First-principles data

HSE06 run on TaVO5 [P2_1/c], substitutional Co on the Ta site (Co(Ta)), site 4e at 0.06 0.25 0.36 finished: (+3/-2) CTL above the VBM = 1.12 eV, (+3/-2) CTL below the CBM = 2.48 eV, (-2/-3) CTL above the VBM = 2.25 eV, (-2/-3) CTL below the CBM = 1.36 eV